{"formula": "bare W(110)", "case": "reaction C4H4N* + H2O → pyrrole + OH* at a full inhibitor layer of pyrrole (bound by pyrrole → C4H4N* + ½ H2; 4.7 per nm²), 1.48 nm² cell", "xc": "r2SCAN+rVV10", "remark": "this method missed its lab check on layers' densities and losses", "reaction barrier from the adsorbed state [eV]": 0.70, "energy of the transition state with respect to the separated reactants [eV]": 0.21, "energy change of reaction from isolated reactants to adsorbed products [eV]": -1.21, "overall energy change of reaction from isolated reactants to isolated products [eV]": 0.47, "ΔE_des (gaseous product) [eV]": 1.67}
{"formula": "clean copper (111) surface", "case": "reaction HfCp(NMe2)3 → Hf(C5H5)(NMe2)2* + NMe2* (HfCp(NMe2)3 = (cyclopentadienyl)tris(dimethylamido)hafnium) at a full inhibitor layer of butyltrihydroxysilane (bound by Si(nBu)(OH)3 → SiC4H11O3* + ½ H2; 5.4 per nm²), 1.48 nm² cell, gas at 10 Pa", "xc": "transition-state theory on optB88-vdW//r2SCAN+rVV10", "remark": "not checked against measurements; a surface atom is drawn up, over an unknown barrier; from a constrained structure, not a true saddle; its electronic state is in doubt; the reference layer relaxed to a lower form; with estimated vibrations", "Arrhenius parameter E_a for the rate constant from the adsorbed state at 250 °C [eV]": 3.29, "lg(k/s⁻¹) for the reaction starting from the adsorbed state, 250 °C": -21.9, "log10 of the reaction probability per impingement at T = 250 °C": -34.9}
{"formula": "SiOCH, modeled as methylated amorphous SiO₂ with 2.8 Si-CH₃ and 1.4 OH per nm²", "case": "reaction C2H3O2* + N2H4 → AcOH + NHNH2* at a full inhibitor layer of acetic acid (bound by AcOH + OH* → C2H3O2* + H2O; 0.7 per nm²), 1.45 nm² cell", "xc": "HSE06-D3(BJ)//r2SCAN+rVV10", "remark": "r2SCAN+rVV10 missed its lab check on layers' densities and losses; one patch of a glass that a learned potential made; the slab may have a lower form", "energy change of reaction from isolated reactants to adsorbed products [eV]": -0.07, "overall energy change of reaction from isolated reactants to isolated products [eV]": 0.37, "ΔE_des (gaseous product) [eV]": 0.44}
{"formula": "a-HfO₂ slab with 6.7 surface OH per nm²", "case": "tetrakis(dimethylamido)hafnium adsorbed on a full inhibitor layer of CF3C2H4SH (bound by CF3C2H4SH + OH* → C3H4SF3* + H2O; 3.3 per nm²), 1.19 nm² cell, gas at 10 Pa", "xc": "transition-state theory on r2SCAN+rVV10", "remark": "not checked against measurements; one patch of a glass that a learned potential made; with estimated vibrations", "base-10 logarithm of the equilibrium fractional coverage of the intact adsorbate at 250 °C, without reactions": -8.4}
{"formula": "clean TiN(100) surface", "case": "reaction MoO2(acac)2 → MoO2(acac)* + acac* (MoO2(acac)2 = bis(acetylacetonato)dioxomolybdenum), 1.78 nm² cell", "xc": "r2SCAN+rVV10", "remark": "not checked against measurements", "energy change of reaction from isolated reactants to adsorbed products [eV]": -5.05}
{"formula": "amorphous Al2O3 with 7.2 OH per nm², carrying the product of O-H* + CoCp2 → O-Co(C5H5)* + CpH", "case": "H2 adsorbed, 1.11 nm² cell", "xc": "ωB97M-V//r2SCAN+rVV10", "remark": "not checked against measurements; includes a rearrangement of the surface; its electronic state is in doubt; one patch of a glass that a learned potential made; the precursor's own reaction is doubtful; the slab has a lower form", "adsorption energy of the intact molecule, negative when bound [eV]": 0.02}
{"formula": "clean ruthenium (0001) surface", "case": "reaction C2H5S* → C2H4 + SH* at a full inhibitor layer of diethyl sulfide (bound by Et2S → C2H5S* + C2H5*; 2.5 per nm²), 1.57 nm² cell", "xc": "transition-state theory on rev-vdW-DF2//r2SCAN+rVV10", "remark": "r2SCAN+rVV10 missed its lab check on layers' densities and losses; the reference surface relaxed to a lower form; with estimated vibrations", "250 °C rate constant in the forward direction, as log10(k/s⁻¹)": 0.5}
{"formula": "hydroxylated (0001) surface of hexagonal La₂O₃ with 10.0 OH groups per nm²", "case": "bis(ethylcyclopentadienyl)ruthenium adsorbed on a full inhibitor layer of aniline (bound by aniline + OH* → C6H6N* + H2O; 3.3 per nm²), less one molecule per cell,, 1.20 nm² cell, gas at 10 Pa", "xc": "transition-state theory on rev-vdW-DF2//r2SCAN+rVV10", "remark": "not checked against measurements; the slab has a lower form; the surface has many forms, and lower ones may exist; with estimated vibrations", "base-10 logarithm of the equilibrium fractional coverage of the intact adsorbate at 250 °C, without reactions": -7.5}
{"formula": "Si(100)-(2×1) surface with one OH and one H per dimer and all OH groups aligned on one side of the row", "case": "reaction Ru(tmm)(CO)3 → Ru(tmm)(CO)2* + CO (Ru(tmm)(CO)3 = tricarbonyl(trimethylenemethane)ruthenium) at a full inhibitor layer of (dimethylamino)trimethylsilane (bound by SiMe3(NMe2) + H* → SiC3H9* + C2H7N; 3.4 per nm²), 1.18 nm² cell, gas at 10 Pa", "xc": "transition-state theory on optB88-vdW//r2SCAN+rVV10", "remark": "not checked against measurements; a surface atom is drawn up, over an unknown barrier; from a constrained structure, not a true saddle; its electronic state is in doubt; other bonds change too; the final products' energy is unknown; with estimated vibrations", "log10(net TOF / s⁻¹) at 150 °C, without competing reactions": -57.1, "log10(net TOF / s⁻¹) at 250 °C, without competing reactions": -46.3, "log10(net TOF / s⁻¹) at 350 °C, without competing reactions": -38.9}